* monoclinic TaNi5(110) surface in C2/m, #12, thickness t = 12.8 Å: PBEsol electron work function 4.90 eV
* tetragonal Mg4YPt2(001) surface in P42/mnm, #136, thickness t = 11.1 Å: PBEsol electron work function 3.90 eV
* CoNi3Cu2, film with its surfaces parallel to the (0001) planes, ~12 Å thick, outermost Ni replaced by Pt: MGGAC electron work function 5.41 eV
* WSi2C3, film with its surfaces parallel to the (010) planes, roughly 14 angstroms thick, using the ordered phase's crystallographic axes, outermost carbon atoms replaced by tin: HSE06 electron work function 4.04 eV
* Sc4CNO2 in I4/mmm, (100) surface, 6.7 Å film: r²SCAN electron work function 2.24 eV
* monoclinic Co4Al5Si(010) surface in C2/m, #12, thickness t = 7.9 Å: r²SCAN electron work function 4.72 eV
* rhombohedral Cd2HgO3(10-10) surface in R-3m, #166, thickness t = 4.9 Å: PBEsol electron work function 5.06 eV
* rhombohedral KIrS2(11-20) surface in R3m, #160, thickness t = 5.5 Å: r²SCAN electron work function 3.50 eV
* orthorhombic HfMoGe(001) surface in Pnma, #62, thickness t = 16.5 Å: r2SCAN+D3(BJ) electron work function 4.35 eV
* orthorhombic Ca3FeN3(001) surface in Cmcm, #63, thickness t = 5.0 Å: MS1 electron work function 2.89 eV
* Sc3Rh2PdGa3 in P-62m, (10-10) surface, 18.6 Å film: PBEsol electron work function 3.92 eV
* MgGa2 in P63/mmc, (0001) surface, 6.8 Å film: HSE06 (remark: doubtful: the cells may differ in a second way, such as a distortion that only some of them made, so their differences needn't come from the stated change) electron work function 3.71 eV
* Ca2Pd3, (110) film, about 9 Å thick, with La for the outermost Ca: HSE06 (remark: doubtful: this k-mesh is coarse for a metal) electron work function 3.23 eV
* tetragonal Mn3Co4Ga(100) surface in I4/mmm, #139, thickness t = 9.9 Å: HSEsol electron work function 4.50 eV
* rhombohedral Ta2W2Mo(0001) surface in R-3m, #166, thickness t = 13.7 Å: r2SCAN+SOC electron work function 3.77 eV
* CaAg2GaS4 in I-42m, (100) surface, 16.9 Å film: r²SCAN electron work function 6.42 eV